Calculated properties

We ran HSEsol on Au<sub>2</sub>CuSn in Pm and found that its DOS near E<sub>F</sub> (about ±0.2 eV) is 0.271 states/eV per atom.

We ran DFT (LDA) on Mg<sub>2</sub>LaZn<sub>2</sub> in I4/mmm (-3% biaxial strain parallel to (110)) and found that its DOS near E<sub>F</sub> (about ±0.2 eV) is 0.880 states/eV per atom and its mean in-plane stress σ<sub>∥</sub> (positive = tensile) is -2.893 GPa.

When δ-AuSn in P6<sub>3</sub>/mmc (+2.4% biaxial strain parallel to (0001)) is calculated with DFT-HSE06, the DOS near E<sub>F</sub> (about ±0.2 eV) is 0.318 states/eV per atom, the ⟨v<sub>F</sub>⟩ is 11.62 10⁵ m/s and the mean in-plane stress σ<sub>∥</sub> (positive = tensile) is 2.764 GPa.

When SrAuCuGe<sub>2</sub> in I-4m2 is calculated with DFT (LDA), the DOS near E<sub>F</sub> (about ±0.2 eV) is 0.306 states/eV per atom.